r2SCAN with HSE06 band edges predicts that YH2 on Si(001) (remark: this method failed its lab check) has a Schottky barrier to the conduction band of 0.03 eV and a Schottky barrier to the valence band of 1.09 eV.
r2SCAN+rVV10 with HSE06 band edges gives R-3 ZnPdF6(01-12) on Pnnm FeAs2(010) a band offset VBM(film) − VBM(substrate) of -2.41 eV and a band offset CBM(film) − CBM(substrate) of 0.16 eV.
r2SCAN predicts that the Pd<sub>2</sub>As/BAs(110) metal-semiconductor junction has a specific interfacial energy of 1.06 J/m2.
r2SCAN+rVV10 with HSE06 band edges gives the CdSnAs<sub>2</sub>(100)/CdZnTe<sub>2</sub>(001) [zincblende (100)] interface, coincidence cell 3 (remark: not checked against measurements) a band offset VBM(film) − VBM(substrate) of 0.47 eV and a band offset CBM(film) − CBM(substrate) of -0.87 eV.